Computed values

pyrite titanium(IV) oxide
functional: r2SCAN
calculated density: 4.605 g/cm³
average nearest-neighbor distance ⟨dNN⟩: 1.987 Å
lattice parameter along the a axis: 4.866 Å
average Ti-site bond length (6 nearest neighbors): 1.987 Å
experiment: TiO2 (phase not stated): density 4.24 g/cm³ (ceramic, true density)